First-principles data

PBEsol gives Ruddlesden-Popper barium orthostannate (+1% uniaxial strain parallel to [110]) a calculated band gap of 2.73 eV.
HSE06 predicts that tetragonal Nb$_{2}$MnFeIr$_{2}$Al$_{2}$ (P$\bar{4}$m2, #115) (+0.75% (001) biaxial strain) has a calculated band gap of 0.00 eV.
M06-2X gives monoclinic SnWO$_{5}$ (C2, #5) (+1% uniaxial strain parallel to [010]) a calculated band gap of 7.04 eV.
HSE06 predicts that orthorhombic GaAlB$_{2}$As$_{4}$ (Amm2, #38) has a calculated band gap of 1.37 eV.
HSE03 predicts that monoclinic VSnTeS$_{2}$Se (Cm, #8) has a calculated band gap of 0.00 eV.
HSE06+D3(BJ) gives orthorhombic C$_{8}$O$_{4}$Te$_{2}$ (Pca2$_{1}$, #29) a calculated band gap of 2.04 eV.
vdW-DF3-opt1 gives monoclinic Cu$_{4}$Cd$_{2}$SnSiS$_{2}$Se$_{6}$ (Cm, #8) (+3% uniaxial strain parallel to [001]) (remark: doubtful: the gap is so narrow that the bands may be crossed or inverted) a calculated band gap of 0.03 eV.
HSE06 gives Ta3W3Ti2 (Immm) (at 12 GPa) a calculated band gap of 0.00 eV.
PBEsol0 gives monoclinic ZrPt$_{2}$Se$_{6}$ (C2/m, #12) (+1.2% (001) biaxial strain) a calculated band gap of 1.57 eV.
HSEsol gives rhombohedral Sr$_{2}$LiO$_{2}$I (R$\bar{3}$m, #166) a calculated band gap of 3.21 eV.
PBEsol gives hexagonal Ga$_{4}$SiC$_{4}$ (P6$_{3}$mc, #186) (+1.5% (0001) biaxial strain) a calculated band gap of 0.70 eV.
HISS predicts that Sr2ZrTiO6 (Fm-3m) has a calculated band gap of 4.77 eV.
vdW-DF2 predicts that Pd2TeSe3 (Pc) (-1.5% biaxial strain in the (010) plane) has a calculated band gap of 0.00 eV.
BEEF-vdW predicts that MnFe2Ge3 (Cmmm) has a calculated band gap of 0.00 eV.
MN15 gives monoclinic C$_{2}$N$_{2}$O$_{6}$Se$_{2}$ (C2/c, #15) (with the lattice vectors of C$_{2}$N$_{2}$O$_{6}$S$_{2}$) a calculated band gap of 6.94 eV.
HSE06+D3 predicts that triclinic C$_{6}$H$_{6}$In$_{2}$F$_{2}$O$_{4}$ (P$\bar{1}$, #2) (under 1 GPa pressure) has a calculated band gap of 4.38 eV.